Calculated properties

Q: What does DFT-PBEsol give for the CaAg2S2 (11-20) surface [P-3m1, no. 164] (4.1 Å slab)?
A: The calculated band-gap energy is 1.3 eV.

Task: estimate the DFT-HSE06 result for the NbRh (110) surface [Pmma, no. 51] (6.5 Å slab).
Answer: D(E) averaged from about 0.2 eV below to about 0.2 eV above EF 0.663 states/eV per atom

Task: estimate the r2SCAN+SOC result for the RaO (11-20) surface [P63/mmc, no. 194] (3.9 Å slab).
Answer: electron affinity χ 0.9 eV

Q: What does BEEF-vdW give for HfMoGe [Pnma, no. 62]?
A: The D(E) averaged from about 0.4 eV below to about 0.4 eV above EF is 0.467 states/eV per atom.

Q: What does SG4 give for Te substituting for Se in Zr3S5Se [P1, no. 1] (1 of 4 replaced) (remark: doubtful: it includes the strain energy of another functional's geometry)?
A: The substitution energy E_sub is 0.8 eV.

Q: What does r2SCAN+rVV10 give for pseudo-hollandite TlCr5S8 (remark: not the ground state)?
A: The maximum local spin moment is 2.904 μ_B.

Q: What does optB88-vdW give for Nb3Zr3GeSi2 [P-62m, no. 189] (remark: doubtful: it includes the strain energy of another functional's geometry)?
A: The formation enthalpy is -0.4 eV/atom.

Task: estimate the DFT-PBEsol result for a neutral O interstitial in RbSnBi [P63mc, no. 186] (24-site supercell, all Δμ = 0 relative to the elemental phases).
Answer: energy of formation -2.4 eV

Task: estimate the WC result for Sc substituting for Ti (site 2 of 2) in Ca3LaTi4O12 [Pm, no. 6] (1 of 8 replaced) (remark: doubtful: it includes the strain energy of another functional's geometry).
Answer: substitution energy E_sub -0.9 eV

Task: estimate the vdW-DF2 result for a neutral As vacancy (site 2 of 6) in Ga3Al2BAs6 [P3m1] (48-atom cell, from the pure elements) (remark: doubtful).
Answer: energy of formation 3.5 eV

Task: estimate the r2SCAN0 result for Bi substituting for Te (site 1 of 7) in ordered CdSe0.125Te0.875 [P3m1, no. 156] (1 of 21 replaced) (remark: doubtful).
Answer: total spin magnetic moment of the cell 0.000 μ_B and maximum local spin moment 0.000 μ_B

Task: estimate the DFT-r2SCAN result for Ni4CuSn [C2/m, no. 12].
Answer: D(E) averaged from about 0.2 eV below to about 0.2 eV above EF 0.790 states/eV per atom

Task: estimate the HSE06+D3 result for a neutral P vacancy defect (next to 4 B) in Al3B5N5P3 [P1, no. 1] (32-atom supercell).
Answer: avg. 1NN radial relaxation around the defect (+ outward, − inward) 0.042 Å and maximum host-atom displacement 0.674 Å

Task: estimate the MACE-MPA-0 (machine-learned potential) result for NiPtPd4Tl2 [Cmmm, no. 65].
Answer: ΔE_mix vs. P4/mmm PtPd2Tl and P4/mmm NiPd2Tl 2.54 meV/atom

Task: estimate the r2SCAN+SOC result for Sc5Ru4Rh [P4/mmm, no. 123].
Answer: D(E) averaged from about 0.4 eV below to about 0.4 eV above EF 0.727 states/eV per atom

Task: estimate the TM result for CsCo2S2 [I4/mmm, no. 139].
Answer: D(E) averaged from about 0.2 eV below to about 0.2 eV above EF 0.747 states/eV per atom, spin polarisation in the vicinity of the Fermi level 43.80 % and maximum local spin moment 0.773 μ_B

Q: What does MACE-MPA-0 (machine-learned potential) give for Ga substituting for Si in Ca3Pt4Si2 [C2/m, no. 12] (1 of 6 replaced)?
A: The substitution energy E_sub is 0.3 eV.

Task: estimate the rev-vdW-DF2 result for the Sc5Co4Ga (101) surface [P4/mmm, no. 123] (9.2 Å slab) (remark: doubtful).
Answer: spin polarisation in the vicinity of the Fermi level 11.38 %

Task: estimate the DFT-r2SCAN result for a neutral Sn vacancy in TaSn2 [P3112] (27-atom cell, Ta-rich).
Answer: energy of formation 0.9 eV

Task: estimate the N12 result for Hf3Pd3BiSb2 [P-62m, no. 189].
Answer: formation enthalpy -0.6 eV/atom

Q: What does rev-vdW-DF2 give for a neutral C vacancy in NbV2C2 [R-3m] (35-atom cell, from the pure elements) (remark: doubtful: it includes the strain energy of another functional's geometry)?
A: The energy of formation is 1.6 eV.

Task: estimate the DFT-PBEsol result for the Sr2LaAg6 (10-10) surface [P6/mmm, no. 191] (14.2 Å slab).
Answer: surface energy per unit area 0.8 J/m2

Q: What does DFT-r2SCAN give for La2BiFeO6 [R3, no. 146] (remark: doubtful: two programs disagree under PBEsol)?
A: The maximum local spin moment is 4.072 μ_B.

Q: What does DFT (LDA) give for the CsRh2As2 (101) surface [I4/mmm, no. 139] (11.5 Å slab)?
A: The E_vac − EF is 4.1 eV.